Calculated properties

compound; space group; system; functional; d_NN(Br–Zn) at q = +1 [Å]; displacement of Br from the lattice site in charge state +1 [Å]
wurtzite zinc oxide; P63mc; oxygen-site bromine (Br_O); HSE06; 2.42; 0.09